First-principles data

r2SCAN+rVV10 run on α-Al₂O₃ (0001), clean surface, reaction Al(OCH3)* + CH3OH(g) → Al(OCH3)2* + H* (on O) at a top Al atom (originally bonded to 3 O), 1.37 nm^2 surface supercell (remark: not checked against measurements) finished: ΔE_rxn for the ligand-uptake step = -2.53 eV